Simulation summary

PtTi (space group P2$_1$3); HSE06 hybrid DFT; computed E$_g$ 0.00 eV